Task: estimate the r2SCAN meta-GGA result for a Zn atom (bonded to 4 O; 2.22 Å from the defect) at interstitial H (charge +1; as a hydroxyl; nearest metals Zn at 2.2 Å, Zn at 2.4 Å, Zn at 2.5 Å, Zn at 2.6 Å and Zn at 3.0 Å) in amorphous In-Zn-O with In:Zn = 1:5 (remark: such values missed their lab check; a learned potential made the glass; includes a lasting rearrangement of the glass).
Answer: ⁶⁷Zn quadrupole coupling constant (C_Q) -21.8 MHz and quadrupole asymmetry parameter η 0.80

Q: What does LAK on r²SCAN geometries give for a Zn atom (bonded to 4 O at 1.86 to 2.17 Å) in amorphous Ga-Zn-O with Ga:Zn = 2:1 (melt-quench model no. 5, without defects) (remark: such values missed their lab check; a learned potential made the glass)?
A: The ⁶⁷Zn quadrupole coupling constant (C_Q) is 36.2 MHz.

Q: What does HSE06 on r²SCAN geometries give for a Zn atom (bonded to 5 O; 3.59 Å from the defect) at an O vacancy with one H 4.2 Å away (charge -1; as H on metal; the missing O was bonded to 2 In and 2 Zn; the metals nearest to the vacant site are In at 1.6 Å, Zn at 2.0 Å, Zn at 2.5 Å, In at 3.1 Å and Zn at 3.3 Å) in amorphous In-Zn-O with In:Zn = 1:2 (remark: such values missed their lab check; a learned potential made the glass; it may ionize in a larger cell; metals trap two of the electrons, and in HSE06 such forms are almost never as stable as charge +1)?
A: The ⁶⁷Zn quadrupole coupling constant (C_Q) is -17.4 MHz.

Task: estimate the HSE06 on r²SCAN geometries result for a Zn atom (bonded to 4 O; 3.08 Å from the defect) at an O vacancy (charge 0; the missing O was bonded to 2 Ga and 1 Zn; nearest metals Ga at 1.0 Å, Ga at 2.0 Å, Zn at 2.4 Å, Zn at 3.1 Å and Zn at 3.6 Å) in amorphous In-Ga-Zn-O (In:Ga:Zn = 1:3:6) (remark: such values missed their lab check; a learned potential made the glass).
Answer: ⁶⁷Zn quadrupole coupling constant (C_Q) -21.2 MHz

Q: What does r2SCAN meta-GGA give for a Zn atom (bonded to 4 O; 3.48 Å from the defect) at an O vacancy holding one H (charge +1; as H on metal; the missing O was bonded to 1 In, 1 Ga and 2 Zn; nearest metals Zn at 1.8 Å, Zn at 1.9 Å, In at 2.2 Å, Ga at 2.3 Å and Zn at 3.4 Å) in amorphous In-Ga-Zn-O (In:Ga:Zn = 2:1:3) (remark: such values missed their lab check; a learned potential made the glass)?
A: The ⁶⁷Zn quadrupole coupling constant (C_Q) is 16.5 MHz and the quadrupole asymmetry parameter η is 0.15.

Task: estimate the LAK on r²SCAN geometries result for a Zn atom (with a share of the trapped electrons; neighbours O at 2.01, 2.04 and 2.05 Å; nearest metal Ga at 2.46 Å; 1.75 Å from the defect) at an O vacancy holding one H (charge -1; as H on metal; the missing O was bonded to 1 Ga and 3 Zn; nearest metals Ga at 1.6 Å, Zn at 1.7 Å, Zn at 2.1 Å, Zn at 2.2 Å and Zn at 3.0 Å) in amorphous Ga-Zn-O with Ga:Zn = 1:5 (remark: such values missed their lab check; a learned potential made the glass; it may ionize in a larger cell; metals trap two of the electrons, and in HSE06 such forms are almost never as stable as charge +1).
Answer: ⁶⁷Zn quadrupole coupling constant (C_Q) -17.6 MHz and quadrupole asymmetry parameter η 0.80

Task: estimate the LAK on r²SCAN geometries result for a Zn atom (bonded to 4 O; 3.65 Å from the defect) at an O vacancy (charge +2; the missing O was bonded to 3 Ga; nearest metals Ga at 1.9 Å, Ga at 2.1 Å, Ga at 2.4 Å, Ga at 3.3 Å and Ga at 3.3 Å) in amorphous In-Ga-Zn oxide (In:Ga:Zn = 1:3:2) (remark: such values missed their lab check; a learned potential made the glass; includes a lasting rearrangement of the glass).
Answer: ⁶⁷Zn quadrupole coupling constant (C_Q) 20.1 MHz

Q: What does HSE06 on r²SCAN geometries give for a Zn atom (bonded to 4 O; 3.27 Å from the defect) at an O vacancy (charge 0; the missing O was bonded to 3 In; nearest metals In at 1.4 Å, In at 2.1 Å, In at 2.2 Å, Ga at 3.1 Å and Zn at 3.3 Å) in amorphous In-Ga-Zn-O (In:Ga:Zn = 2:3:1) (remark: such values missed their lab check; a learned potential made the glass)?
A: The ⁶⁷Zn quadrupole coupling constant (C_Q) is 26.4 MHz.

Q: What does r2SCAN meta-GGA give for a Zn atom (bonded to 4 O; 3.38 Å from the defect) at an O vacancy with one H 3.4 Å away (charge -1; as H on metal; the missing O was bonded to 1 Ga and 2 Zn; the metals nearest to the vacant site are Zn at 1.6 Å, Zn at 1.7 Å, Zn at 2.1 Å, Zn at 2.2 Å and Zn at 3.3 Å) in amorphous In-Ga-Zn-O (In:Ga:Zn = 1:1:4) (remark: such values missed their lab check; a learned potential made the glass; it may ionize in a larger cell; metals trap two of the electrons, and in HSE06 such forms are almost never as stable as charge +1; includes a lasting rearrangement of the glass)?
A: The ⁶⁷Zn quadrupole coupling constant (C_Q) is 18.2 MHz and the quadrupole asymmetry parameter η is 0.70.

Task: estimate the LAK on r²SCAN geometries result for a Zn atom (bonded to 4 O at 1.91 to 2.16 Å) in amorphous Ga-Zn-O with Ga:Zn = 1:2 (melt-quench model no. 4, without defects) (remark: such values missed their lab check; a learned potential made the glass).
Answer: ⁶⁷Zn quadrupole coupling constant (C_Q) -25.2 MHz

Task: estimate the r2SCAN meta-GGA result for a Zn atom (bonded to 4 O; 3.61 Å from the defect) at an O vacancy (charge 0; the missing O was bonded to 3 Ga; nearest metals Ga at 1.5 Å, Ga at 1.9 Å, Ga at 2.1 Å, Zn at 3.2 Å and Zn at 3.6 Å) in amorphous Ga-Zn-O with Ga:Zn = 1:1 (remark: such values missed their lab check; a learned potential made the glass; includes a lasting rearrangement of the glass; the sign means little, as η is near 1).
Answer: ⁶⁷Zn quadrupole coupling constant (C_Q) 9.7 MHz and quadrupole asymmetry parameter η 0.98

Task: estimate the r2SCAN meta-GGA result for a Zn atom (bonded to 4 O; 2.66 Å from the defect) at an O vacancy holding one H (charge +1; as H on metal; the missing O was bonded to 3 In; nearest metals In at 1.9 Å, In at 2.3 Å, In at 2.6 Å, Zn at 3.3 Å and Zn at 3.3 Å) in amorphous In-Zn-O with In:Zn = 1:1 (remark: such values missed their lab check; a learned potential made the glass; includes a lasting rearrangement of the glass).
Answer: ⁶⁷Zn quadrupole coupling constant (C_Q) 21.8 MHz and quadrupole asymmetry parameter η 0.69